Simulation summary

Crystal	Space group	System	Method	Remark	Result
GaPd9Sn2	P4/mmm, No. 123	Zn substitutional on Pd (site 4 of 4), 5.56% Zn	r²SCAN	-	c-axis length 11.92 Å; average of the 12 shortest interatomic distances from the doping site 2.776 Å; change in average atomic volume -0.090 %
AlCu3Sc2Se8Si	P-4, No. 81	-	HSE03	doubtful: it includes the strain energy of another functional's geometry	formation energy referenced to the P-4 phases of Cu3Sc3SiSe8 and Cu3Al3SiSe8 1.896 meV per atom
Fe3MnN4	I-42m, No. 121	-	DFT-LDA	-	electronic DOS in a window of about ±0.4 eV centered on the Fermi energy 0.803 states/eV per atom
Pb4SnS4Se	Cm	neutral S interstitial, 30-atom cell, from the pure elements	DFT-LDA	doubtful: it includes the strain energy of another functional's geometry	E_f 0.48 eV